Cu4CoSnSiS7 [P1, No. 1]; r2SCAN+rVV10 (remark: not the ground state); hole mass (harmonic mean over directions): 0.409 m_e; largest spin moment on one atom: 2.291 μB